optB88-vdW gives ordered Pd5Se0.5S3.5 in P1, triclinic (+2% [010] uniaxial strain) a DOS within ~0.4 eV of EF of 0.451 states/eV per atom. AM05 predicts that LaRh2Si2 in I4/mmm, tetragonal (at the lattice parameters of URh2Si2) has a DOS within ~0.4 eV of EF of 0.486 states/eV per atom. LDA predicts that C18H12CuS12 in P-1, triclinic has a DOS within ~0.4 eV of EF of 0.137 states/eV per atom. r²SCAN+SOC predicts that Ba2Nb5O9 in P4/mmm, tetragonal (+2% equibiaxial strain in (001)) has a DOS within ~0.4 eV of EF of 0.186 states/eV per atom, a ΔE vs. the undeformed cell of 13.75 meV atom⁻¹ and an average in-plane stress (tensile positive) of 7.891 GPa. PBEsol gives Sr3Sc2O7 in I4/mmm, tetragonal ((001) biaxial strain, ε∥ = +1.5%, ε⊥ = 0) a DOS within ~0.4 eV of EF of 0.918 states/eV per atom, a ΔE vs. the undeformed cell of 4.927 meV atom⁻¹ and an average in-plane stress (tensile positive) of 3.813 GPa. r²SCAN gives Sc6Se5 in C2/m, monoclinic a DOS within ~0.4 eV of EF of 0.609 states/eV per atom, a Voigt–Reuss–Hill shear modulus of 38.29 GPa, a Hill-averaged Young's modulus of 98.74 GPa, a Poisson's ratio (Hill) of 0.289, an aggregate compressional wave velocity VP of 5.233 km s⁻¹ and a polycrystalline shear wave velocity of 2.849 km s⁻¹. PBEsol gives Zr3PdSi3 in C2/m, monoclinic (+4.5% equibiaxial strain in (001)) a DOS within ~0.4 eV of EF of 0.478 states/eV per atom, a ΔE vs. the undeformed cell of 57.41 meV atom⁻¹ and an average in-plane stress (tensile positive) of 11.20 GPa. PBEsol predicts that BaCo2GaAs in Cmme, orthorhombic (FM state) has a DOS within ~0.4 eV of EF of 0.732 states/eV per atom, a DOS spin polarization near EF of 2.12 % and a highest spin moment of any atom of 0.256 μB. HSE06 predicts that Fe3CoPtNi7 in Pmmm, orthorhombic (-1% equibiaxial strain in (001)) has a DOS within ~0.4 eV of EF of 0.188 states/eV per atom, a DOS spin polarization near EF of -0.10 %, a highest spin moment of any atom of 3.523 μB, a ΔE vs. the undeformed cell of 1.865 meV atom⁻¹ and an average in-plane stress (tensile positive) of -2.740 GPa. SG4 gives Fe3In2Si4 in Cmcm, orthorhombic a DOS within ~0.4 eV of EF of 0.443 states/eV per atom. MS-PBEl predicts that Ba6Mn2N6O in R-3, rhombohedral has a DOS within ~0.4 eV of EF of 0.269 states/eV per atom, a DOS spin polarization near EF of 94.44 % and a highest spin moment of any atom of 0.616 μB. HSE06 predicts that Ta3Si in I-4, tetragonal has a DOS within ~0.4 eV of EF of 0.459 states/eV per atom. r²SCAN predicts that Co8Fe4GaSi3 in Pm-3m, cubic has a DOS within ~0.4 eV of EF of 0.229 states/eV per atom, a DOS spin polarization near EF of 43.61 % and a highest spin moment of any atom of 3.062 μB. HSE06 predicts that MoAsP in Pca21, orthorhombic ((001) biaxial strain, ε∥ = +2%, ε⊥ = 0) has a DOS within ~0.4 eV of EF of 0.147 states/eV per atom, a ΔE vs. the undeformed cell of 16.33 meV atom⁻¹ and an average in-plane stress (tensile positive) of 7.969 GPa. r²SCAN+D3(BJ)-ATM gives LaCu3O4 in Pm-3n, cubic (at p = 8 GPa) a DOS within ~0.4 eV of EF of 0.389 states/eV per atom. SCAN gives Ge3Si2C in P3m1, trigonal (at p = 8 GPa) a DOS within ~0.4 eV of EF of 0.121 states/eV per atom. PBEsol predicts that Mg5Ni6Al in Immm (on the lattice of Mg5Pt6Al) has a DOS within ~0.4 eV of EF of 0.495 states/eV per atom, a Voigt–Reuss–Hill shear modulus of 37.48 GPa, a Hill-averaged Young's modulus of 91.58 GPa, a Poisson's ratio (Hill) of 0.222, an aggregate compressional wave velocity VP of 4.780 km s⁻¹ and a polycrystalline shear wave velocity of 2.858 km s⁻¹. PBEsol gives SnIr3O8 in Immm, orthorhombic a DOS within ~0.4 eV of EF of 0.449 states/eV per atom. HSE06 predicts that Mo10B4AsP in I422, tetragonal has a DOS within ~0.4 eV of EF of 0.518 states/eV per atom. MS1 predicts that TaNb2MoS8 in P-6m2, hexagonal has a DOS within ~0.4 eV of EF of 0.509 states/eV per atom. LDA gives ordered Mg4PdAg2Sn0.5Si0.5 in C2/m, monoclinic a DOS within ~0.4 eV of EF of 0.289 states/eV per atom. MVS gives ordered Ta0.75Nb0.25FeCoGa in P-43m, cubic (+3% equibiaxial strain in (111)) a DOS within ~0.4 eV of EF of 0.973 states/eV per atom, a DOS spin polarization near EF of -44.88 % and a highest spin moment of any atom of 2.090 μB. PBEsol gives Pd8Sn3Pb in Pm, monoclinic (-2% [100] uniaxial strain) a DOS within ~0.4 eV of EF of 0.372 states/eV per atom, a ΔE vs. the undeformed cell of 2.277 meV atom⁻¹ and a uniaxial stress σ (positive in tension) of -2.403 GPa. PBEsol gives Pd3Ni13 in P-6m2, hexagonal (at p = 10 GPa) a DOS within ~0.4 eV of EF of 1.531 states/eV per atom, a DOS spin polarization near EF of -61.07 % and a highest spin moment of any atom of 0.702 μB. HSE06 gives MoCu3RuNi3 in Aem2, orthorhombic a DOS within ~0.4 eV of EF of 0.593 states/eV per atom. r²SCAN gives Ta2WO8 in Cm, monoclinic a DOS within ~0.4 eV of EF of 0.066 states/eV per atom. HSE03 gives Cu4In3Sn3Sb2 in R3m, rhombohedral (at the lattice parameters of Au4In3Sn3Sb2) a DOS within ~0.4 eV of EF of 0.413 states/eV per atom. PBEsol predicts that Ca4PtAg in C2/c has a DOS within ~0.4 eV of EF of 0.639 states/eV per atom. SCAN gives Au7Ni2Sn2Sb in P-3m1, trigonal (at p = 12 GPa) a DOS within ~0.4 eV of EF of 0.361 states/eV per atom. PBEsol predicts that Ni4Cu5Sn3 in P3m1, trigonal has a DOS within ~0.4 eV of EF of 0.462 states/eV per atom. PBEsol predicts that TiRh4Zn2Ge in P4/mmm, tetragonal (P4/mmm site ordering, fraction of unlike pairs = 100%) has a DOS within ~0.4 eV of EF of 0.338 states/eV per atom. HISS predicts that Ti4IrNiAl6 in Imm2, orthorhombic has a DOS within ~0.4 eV of EF of 0.421 states/eV per atom.